## adsorbate-free In₂O₃(111) in the bixbyite structure, surface O atom (bonded to 2 In, and to Si of the adsorbate; 0.2 Å above the adsorbate-free surface's top heavy atom) beside reacted SiHCl3 (split into Cl2HSi (on O) and Cl (on In)), coverage 0.56 per nm²
HSE06 ΔSCF on r²SCAN+rVV10 geometries results
remark: its lab check passed, but had no case like this; other products may be lower
EB(O 1s) (adsorbate-free surface E_vac = 0, calibrated to one experimental line): 536.74 eV
O 1s chemical shift referenced to the substrate's own O 1s line: 1.83 eV

## the reaction C2H4* → 2 CH2* on Si-terminated PtSi(011) (axes b < a < c) precovered with 15.8 Si per nm², 1.58 nm² cell
r²SCAN+rVV10//rev-vdW-DF2 results
remark: the same calculation in rev-vdW-DF2 missed its lab check on clean surfaces' barriers; the barrier may be too high, as the path starts above the reactants' lowest state; the surface itself rearranges; the search may have missed a lower arrangement of the layer
activation energy of the reverse reaction from the separately adsorbed products: 2.63 eV
apparent activation energy relative to the gas-phase reactant: 0.58 eV
change in transition-state energy from the clean surface, with both energies relative to the gas: 0.33 eV

## the reaction Mo(C6H6)2* + O* → Mo(C6H6)* + cyclo[CH(O)CHCHCHCHCH]* on Mo(321)
r²SCAN+rVV10//rev-vdW-DF2 results
remark: the same calculation in rev-vdW-DF2 missed its lab check; an adsorbate's ring lies on the surface, and has nearly left its metal; the barrier may be far too high, as the path may not begin at the reactant's lowest pose; only an estimate, as no saddle converged
activation energy Ea (reference: reactants adsorbed separately): 2.67 eV

## NiCp(NO) adsorbed on Ni/Si-terminated NiSi(111) precovered with 4.3 I per nm², 1.16 nm² cell
rev-vdW-DF2 results
remark: this method missed its lab check on clean surfaces; the layer rearranges into a higher form than its reference, and a lower one may exist
Ead (negative = bound): -2.08 eV
change in adsorbate binding energy from the clean surface (positive = weakened, negative = strengthened): 0.69 eV

## α-cristobalite SiO₂(101) slab bearing 4.9 single silanols (≡Si-OH) per square nanometer of surface, band of the Si-O stretch of O bonded to Hf and Si (mixed with the Hf-O stretch of O bonded to Hf and Si; one mode per cell) at the reacting site before the step O-HfCl3* + H2O2 → O-HfCl2(OOH)* + HCl (earlier: HfCl4 binds at O-H and loses Cl as HCl), 1.6 nm² cell
rev-vdW-DF2 results
remark: such values missed their lab check in r2SCAN+rVV10
ω_harm: 997 cm⁻¹

## rock-salt PbSe (Fm-3m), interstitial As
r²SCAN+rVV10 with HSE06 band edges results
remark: a lower state may be missing; a further charge may be stable; this method missed its lab check
lowest stable net charge: -1 e

## ZnO, complex formed by N at the O position and a Li interstitial defect, charge +1, spin 1/2, about Cs symmetry, nucleus: Zn with 3 O at 1.97 to 2.00 Å and 1 N at 1.98 Å, 1.98 Å from the atom with the most spin
PBEsol on HSE06 geometries results
⁶⁷Zn quadrupolar coupling constant CQ: 10.5 MHz
spin density integrated over the atom's Voronoi cell: 0.042 electrons

## HfZrO4 (Pc), Al on Zr's site next to W on Hf's site, polar orthorhombic phase, Hf and Zr in alternate (001) planes, charge -2, spin 3/2, about C1 symmetry, nucleus: O with 1 Al at 1.87 Å, 1 W at 2.09 Å and 1 Zr at 2.15 Å, 2.09 Å from the atom with the most spin
DFT-HSE06 results
spin-up minus spin-down p occupation in the atom's PAW sphere: 0.039 electrons